Calculated properties

1. Hf3Co2Cu3 (P-62m): DFT-r2SCAN G 61.7 GPa, Young's modulus (Y) 162 GPa, Poisson ratio 0.31, density ρ 11.5 g/cm^3, bulk modulus of elasticity 142 GPa, universal anisotropic index 0.15
2. Mg2RhO2(BO3) (Pbam, #55): DFT-r2SCAN G 89.6 GPa, Young's modulus (Y) 230 GPa, Poisson ratio 0.28, density ρ 4.64 g/cm^3, bulk modulus of elasticity 174 GPa, universal anisotropic index 0.89
3. CaMgAu2Ga2 (P-3m1): DFT-r2SCAN G 32.6 GPa, Young's modulus (Y) 85.1 GPa, Poisson ratio 0.30, density ρ 8.25 g/cm^3, bulk modulus of elasticity 66.5 GPa, universal anisotropic index 0.75
4. Ta2PtS6 (C2/m, #12): r2SCAN+rVV10 G 28.6 GPa, Young's modulus (Y) 71.9 GPa, Poisson ratio 0.26, density ρ 7.10 g/cm^3, bulk modulus of elasticity 35.2 GPa, universal anisotropic index 4.7